First-principles data

Calculations on monoclinic MgGeTl$_2$In$_2$O$_8$ (Cm, #8) with GAM (remark: doubtful: it includes the strain energy of another functional's geometry) yield a formation enthalpy of -1.2 eV/atom.
With optPBE-vdW, we obtain for orthorhombic Ga$_6$AlN$_3$Sb$_4$ (Imm2, #44) (remark: doubtful: it includes the strain energy of another functional's geometry) a formation enthalpy of 0.1 eV/atom.
With LDA, we obtain for monoclinic C$_5$H$_3$Cl$_2$HgI$_2$Bi (C2/c, #15) a formation enthalpy of 0.0 eV/atom.
Calculations on orthorhombic PbSi$_5$ (Fmm2, #42) with MACE-MPA-0 (machine-learned potential) yield a formation enthalpy of 0.3 eV/atom.
Calculations on trigonal PtGe$_4$ (P3$_1$21, #152) with r2SCAN+rVV10 yield a formation enthalpy of -0.1 eV/atom.
Calculations on GaInPAs (I-4m2) with r2SCAN+D3(BJ) (remark: doubtful: it includes the strain energy of another functional's geometry) yield a formation enthalpy of -0.4 eV/atom.
With rMS-RPBEl, we obtain for tetragonal Sc$_2$Pd$_3$Ag (P4mm, #99) a formation enthalpy of -0.7 eV/atom.
Calculations on tetragonal Cd$_2$InVAs$_4$ (I$\bar{4}$, #82) with PET-OMat-S (machine-learned potential) yield a formation enthalpy of 0.0 eV/atom.
Calculations on tetragonal MnFe$_4$Co$_2$Ni (I4/mmm, #139) with rVV10 yield a formation enthalpy of 0.0 eV/atom.
Calculations on LuCo2As2 (I4/mmm) with WC yield a formation enthalpy of -0.7 eV/atom.
With PET-OMat-S (machine-learned potential), we obtain for orthorhombic RhAsS (Pmn2$_1$, #31) a formation enthalpy of -0.6 eV/atom.
Calculations on MgCd3S4 (P21/m) with optPBE-vdW yield a formation enthalpy of -0.9 eV/atom.
With PBEsol, we obtain for Sr3Ga3Ge2NbO14 (P321) a formation enthalpy of -2.4 eV/atom.
Calculations on tetragonal KTl$_2$TaSe$_4$ (I$\bar{4}$2m, #121) with HSE06 (remark: doubtful: it includes the strain energy of another functional's geometry) yield a formation enthalpy of -0.9 eV/atom.
Calculations on LaCeCu2Si2 (P-6m2) with r2SCAN (remark: doubtful) yield a formation enthalpy of -0.7 eV/atom.
With N12, we obtain for orthorhombic Fe$_2$PtPd (Pmmm, #47) (remark: doubtful: it includes the strain energy of another functional's geometry) a formation enthalpy of -0.1 eV/atom.
With HSE06, we obtain for triclinic Co$_9$AgCu$_2$ (P$\bar{1}$, #2) (P$\bar{1}$ site ordering, fraction of unlike pairs = 50%) (remark: doubtful: it includes the strain energy of another functional's geometry) a formation enthalpy of 0.1 eV/atom.
With PBEsol, we obtain for monoclinic Pb$_2$Ge$_3$HgTe$_6$ (C2/m, #12) a formation enthalpy of -0.2 eV/atom.
Calculations on tetragonal La$_2$Ru$_2$PbSi (P4mm, #99) with r2SCAN yield a formation enthalpy of -0.6 eV/atom.
Calculations on orthorhombic NiRu$_2$Cu$_5$ (Pmmm, #47) with PBEsol yield a formation enthalpy of 0.2 eV/atom.
Calculations on monoclinic Ca$_2$Ag$_2$ZrSe$_4$S (Cm, #8) with PBEsol yield a formation enthalpy of -1.2 eV/atom.
With PBEsol, we obtain for cubic MgIrNiIn (F$\bar{4}$3m, #216) a formation enthalpy of -0.2 eV/atom.
Calculations on CoAu2CuGe2 (Immm) with PBEsol yield a formation enthalpy of 0.0 eV/atom.
Calculations on monoclinic MnSn (C2/m, #12) with HSE06 yield a formation enthalpy of 0.0 eV/atom.
Calculations on Fe5GaCd2 (P4/mmm) with PBEsol yield a formation enthalpy of 0.3 eV/atom.
With r2SCAN+D3(BJ), we obtain for triclinic C$_{10}$H$_{18}$Br$_2$N$_4$Te$_2$Sn (P$\bar{1}$, #2) a formation enthalpy of -0.2 eV/atom.
Calculations on cubic NbCu$_7$ (Fm$\bar{3}$m, #225) with PBEsol yield a formation enthalpy of 0.2 eV/atom.
With WC, we obtain for orthorhombic K$_2$CdSn (Cmcm, #63) (remark: doubtful: it includes the strain energy of another functional's geometry) a formation enthalpy of -0.2 eV/atom.
Calculations on trigonal Ti$_3$Ru$_2$Cu (P$\bar{3}$m1, #164) with r2SCAN yield a formation enthalpy of -0.6 eV/atom.
Calculations on orthorhombic CuAlSTe (Ama2, #40) with MACE-MPA-0 (machine-learned potential) yield a formation enthalpy of -0.5 eV/atom.
With LAK, we obtain for trigonal MgAl$_2$SnO$_6$ (P$\bar{3}$m1, #164) (remark: doubtful: it includes the strain energy of another functional's geometry) a formation enthalpy of -2.7 eV/atom.
Calculations on monoclinic Ni$_5$CoCu$_4$Bi$_2$ (Cm, #8) with MACE-MPA-0 (machine-learned potential) yield a formation enthalpy of 0.1 eV/atom.